Calculated properties

NiLuYbBaO5 (space group Imm2, #44) | v2-sregTM (remark: 4f moments left out) | largest spin moment on one atom: 1.602 μB